Simulation summary

[ωB97M-V/SMD//B3LYP-D4] first intermediate on the Si–N cleavage pathway for HF2⁻ attack on the SiN_x model cluster Si(NH2)3-NHSi(NH2)3 in water, 3 further explicit waters, etchant at 1 mol/L, associative path; at this point: adduct: Si-N Wiberg bond order (bond to the leaving group) = 0.73, intrinsic atomic orbital charge on the central Si = 1.76 e, intrinsic atomic orbital charge on the leaving N = -1.19 e, Si-F Wiberg bond order (new bond) = 0.45
[ωB97M-V/SMD//B3LYP-D4] the first transition state in the aqueous cleavage of the Si-N bond of Si(CH3)(OH)2-NHSiH3 (a cluster model of SiCN) by acid hydrolysis with H3O⁺, 3 further explicit waters, etchant at 1 mol/L, associative path; at this point: Si-O forms: Si-N Wiberg bond order (bond to the leaving group) = 0.53, intrinsic atomic orbital charge on the central Si = 1.76 e, intrinsic atomic orbital charge on the leaving N = -0.95 e, Si-O Wiberg bond order (forming bond) = 0.18
[ωB97M-V/SMD//B3LYP-D4] the fourth transition state in the aqueous cleavage of the Si-N bond of SiF3-N(SiH3)2 (a cluster model of silicon nitride) by water (helped by H2PO4⁻), 3 further explicit waters, etchant at 1 mol/L, associative path; at this point: H transfer: Si-N Wiberg bond order (bond to the leaving group) = 0.59, intrinsic atomic orbital charge on the central Si = 1.97 e, intrinsic atomic orbital charge on the leaving N = -1.21 e
[ωB97M-V/SMD//B3LYP-D4] first transition state for NH3-assisted hydrolysis of the Si–N bond in the silicon nitride cluster model Si(NH2)3-NH2 in aqueous solution, 3 further explicit waters, etchant at 1 mol/L, associative path; at this point: Si-O forms and H transfer: Si-N Wiberg bond order (bond to the leaving group) = 0.63, intrinsic atomic orbital charge on the central Si = 1.70 e, intrinsic atomic orbital charge on the leaving N = -1.00 e, Si-O Wiberg bond order (forming bond) = 0.36
[ωB97M-V/SMD//B3LYP-D4] the first transition state in the aqueous cleavage of the Si-N bond of Si(NH2)2F-NHSiH3 (a cluster model of silicon nitride) by acid hydrolysis with H3O⁺, 3 further explicit waters, etchant at 1 mol/L, associative path; at this point: Si-O forms: Si-N Wiberg bond order (bond to the leaving group) = 0.85, intrinsic atomic orbital charge on the central Si = 1.90 e, intrinsic atomic orbital charge on the leaving N = -1.20 e, Si-O Wiberg bond order (forming bond) = 0.06
[ωB97M-V/SMD//B3LYP-D4] third transition state in the aqueous cleavage of the Si-N bond of Si(NHSiH3)3-NH2 (a cluster model of silicon nitride) by water (helped by ethylenediamine), 3 further explicit waters, etchant at 1 mol/L, associative path; at this point: Si-N breaks: Si-N Wiberg bond order (bond to the leaving group) = 0.18, intrinsic atomic orbital charge on the central Si = 1.73 e, intrinsic atomic orbital charge on the leaving N = -0.81 e
[ωB97M-V/SMD//B3LYP-D4] first intermediate in the aqueous cleavage of the Si-N bond of Si(NHSiH3)2(NH2)-NH2 (a cluster model of silicon nitride) by HF with H3O⁺, 3 further explicit waters, etchant at 1 mol/L, its parts already together, associative path; at this point: adduct: Si-N Wiberg bond order (bond to the leaving group) = 0.43, intrinsic atomic orbital charge on the central Si = 1.76 e, intrinsic atomic orbital charge on the leaving N = -0.77 e, Si-F Wiberg bond order (new bond) = 0.44
[ωB97M-V/SMD//B3LYP-D4] Si(CH3)(OH)2-NHSiH3 cluster model of SiCN at the second transition state of H3PO4-mediated Si–N bond hydrolysis in water, 3 further explicit waters, etchant at 1 mol/L, associative path; at this point: Si-N breaks and H transfer: Si-N Wiberg bond order (bond to the leaving group) = 0.21, intrinsic atomic orbital charge on the central Si = 1.77 e, intrinsic atomic orbital charge on the leaving N = -0.97 e
[ωB97M-V/SMD//B3LYP-D4] the second transition state in the aqueous cleavage of the Si-N bond of Si(NH2)3-N(SiH3)2 (a cluster model of silicon nitride) by HF, 3 further explicit waters, etchant at 1 mol/L, associative path; at this point: 2 H transfers: Si-N Wiberg bond order (bond to the leaving group) = 0.72, intrinsic atomic orbital charge on the central Si = 1.77 e, intrinsic atomic orbital charge on the leaving N = -1.33 e
[ωB97M-V/SMD//B3LYP-D4] the seventh intermediate in the aqueous cleavage of the Si-N bond of Si(NH2)2(OH)-N(SiH3)2 (a cluster model of silicon nitride) by water (helped by H3PO4), 3 further explicit waters, etchant at 1 mol/L, associative path; at this point: adduct: Si-N Wiberg bond order (bond to the leaving group) = 0.54, intrinsic atomic orbital charge on the central Si = 1.74 e, intrinsic atomic orbital charge on the leaving N = -1.27 e
[ωB97M-V/SMD//B3LYP-D4] aqueous Si(NH2)-NH at a corner of the cage Si4(NH)6, whose other corners bear H, bond at the dash intact, prior to any attack: Si-N Wiberg bond order (bond to the leaving group) = 0.74, intrinsic atomic orbital charge on the central Si = 1.72 e, intrinsic atomic orbital charge on the leaving N = -1.20 e, HOMO energy = -9.176 eV, LUMO energy (may be a diffuse state) = 0.731 eV
[ωB97M-V/SMD//B3LYP-D4] intermediate 2 of the Si(NHSiH3)(NH2)2-NHSiH3 + HF reaction (Si–N cleavage, aqueous, silicon nitride cluster model), 3 further explicit waters, etchant at 1 mol/L, associative path; at this point: adduct: Si-N Wiberg bond order (bond to the leaving group) = 0.51, intrinsic atomic orbital charge on the central Si = 1.76 e, intrinsic atomic orbital charge on the leaving N = -0.96 e, Si-F Wiberg bond order (new bond) = 0.46
[ωB97M-V/SMD//B3LYP-D4] first transition state in the aqueous cleavage of the Si-N bond of Si(OH)3-NH2 (a cluster model of silicon nitride) by HF with H3O⁺, 3 further explicit waters, etchant at 1 mol/L, its parts already together, associative path; at this point: Si-F forms and H transfer: Si-N Wiberg bond order (bond to the leaving group) = 0.52, intrinsic atomic orbital charge on the central Si = 1.93 e, intrinsic atomic orbital charge on the leaving N = -0.79 e, Si-F Wiberg bond order (forming bond) = 0.13
[ωB97M-V/SMD//B3LYP-D4] fourth transition state in the aqueous cleavage of the Si-N bond of Si(NH2)2F-NH2 (a cluster model of silicon nitride) by OH⁻, 3 further explicit waters, etchant at 1 mol/L, associative path; at this point: Si-N breaks: Si-N Wiberg bond order (bond to the leaving group) = 0.20, intrinsic atomic orbital charge on the central Si = 1.80 e, intrinsic atomic orbital charge on the leaving N = -0.81 e
[ωB97M-V/SMD//B3LYP-D4] second intermediate in the aqueous cleavage of the Si-N bond of Si(NH2)2(OH)-NHSiH3 (a cluster model of silicon nitride) by acid hydrolysis with H3O⁺, 3 further explicit waters, etchant at 1 mol/L, associative path; at this point: adduct: Si-N Wiberg bond order (bond to the leaving group) = 0.73, intrinsic atomic orbital charge on the central Si = 1.79 e, intrinsic atomic orbital charge on the leaving N = -1.18 e
[ωB97M-V/SMD//B3LYP-D4] fifth transition state in the aqueous cleavage of the Si-N bond of Si(NH2)2(OH)-NHSiH3 (a cluster model of silicon nitride) by HF with H3O⁺, 3 further explicit waters, etchant at 1 mol/L, its parts already together, associative path; at this point: Si-N breaks: Si-N Wiberg bond order (bond to the leaving group) = 0.07, intrinsic atomic orbital charge on the central Si = 1.89 e, intrinsic atomic orbital charge on the leaving N = -1.02 e